First-principles data

formula, symmetry, case, method, valence band maximum below the vacuum level [eV]
Zn2NI, Pnma, (011) surface, r2SCAN meta-GGA, 6.17
Zn2CdCaSe4, "I-42m, No. 121", (102) surface, r2SCAN+rVV10, 5.73